Computed values

compound	symmetry	theory	computed band gap Eg [eV]
CaO2	I4/mmm	vdW-DF-cx	2.69